Simulation summary

Q: What does r2SCAN meta-GGA give for NbV6Sn6 (space group P6/mmm)?
A: The plasma frequency is 2.30 eV, the √⟨v_F²⟩ is 2.99 ×10⁵ m/s, the ρ·λ is 29.9 ×10⁻¹⁶ Ω m², the minimum plasma frequency is 2.27 eV, the plasma frequency along the direction where it is highest is 2.35 eV and the electrical resistivity times electron mean free path (ρ·λ) for transport along the best axis is 29.1 ×10⁻¹⁶ Ω m².

Task: estimate the r2SCAN meta-GGA result for Sc8Ni2In (space group C2/m).
Answer: plasma frequency 1.81 eV, √⟨v_F²⟩ 1.89 ×10⁵ m/s, ρ·λ 31.2 ×10⁻¹⁶ Ω m², minimum plasma frequency 0.88 eV, plasma frequency along the direction where it is highest 2.76 eV and electrical resistivity times electron mean free path (ρ·λ) for transport along the best axis 14.6 ×10⁻¹⁶ Ω m²

Task: estimate the r2SCAN meta-GGA result for La2Pt2Ge (space group Immm, orthorhombic).
Answer: plasma frequency 3.08 eV, √⟨v_F²⟩ 5.33 ×10⁵ m/s, ρ·λ 29.0 ×10⁻¹⁶ Ω m², minimum plasma frequency 2.63 eV, plasma frequency along the direction where it is highest 3.64 eV and electrical resistivity times electron mean free path (ρ·λ) for transport along the best axis 22.6 ×10⁻¹⁶ Ω m²

Task: estimate the r2SCAN meta-GGA result for PaNp2S6 (space group Immm, orthorhombic).
Answer: plasma frequency 0.51 eV, √⟨v_F²⟩ 0.74 ×10⁵ m/s, ρ·λ 155 ×10⁻¹⁶ Ω m², minimum plasma frequency 0.42 eV, plasma frequency along the direction where it is highest 0.65 eV and electrical resistivity times electron mean free path (ρ·λ) for transport along the best axis 110 ×10⁻¹⁶ Ω m²

Q: What does r2SCAN meta-GGA give for In15SnO24 (space group R-3)?
A: The plasma frequency is 2.34 eV, the √⟨v_F²⟩ is 9.27 ×10⁵ m/s, the ρ·λ is 82.9 ×10⁻¹⁶ Ω m², the minimum plasma frequency is 2.33 eV, the plasma frequency along the direction where it is highest is 2.35 eV and the electrical resistivity times electron mean free path (ρ·λ) for transport along the best axis is 82.3 ×10⁻¹⁶ Ω m².

Task: estimate the r2SCAN meta-GGA result for CsV2OS2 (space group P4/mmm, tetragonal).
Answer: plasma frequency 1.76 eV, √⟨v_F²⟩ 3.25 ×10⁵ m/s, ρ·λ 54.2 ×10⁻¹⁶ Ω m², minimum plasma frequency 0.02 eV, plasma frequency along the direction where it is highest 2.15 eV and electrical resistivity times electron mean free path (ρ·λ) for transport along the best axis 36.1 ×10⁻¹⁶ Ω m²

Q: What does r2SCAN meta-GGA give for TaV5Ga6 (space group P2/m, monoclinic)?
A: The plasma frequency is 3.64 eV, the √⟨v_F²⟩ is 3.96 ×10⁵ m/s, the ρ·λ is 16.0 ×10⁻¹⁶ Ω m², the minimum plasma frequency is 2.72 eV, the plasma frequency along the direction where it is highest is 4.41 eV and the electrical resistivity times electron mean free path (ρ·λ) for transport along the best axis is 11.1 ×10⁻¹⁶ Ω m².

Q: What does r2SCAN+U give for Pu3F8 (space group Pm-3m)?
A: The plasma frequency is 0.58 eV, the √⟨v_F²⟩ is 0.54 ×10⁵ m/s, the ρ·λ is 82.3 ×10⁻¹⁶ Ω m² and the degree of spin polarization of the current is 100 %.